Calculated properties

At the r2SCAN level, NbTi2Mg2N5 in P63mc shows a formation energy of -1.55 eV/atom.
At the r2SCAN level, CsInBr2 in C2/c shows a magnetic moment of 0.00 μB/atom.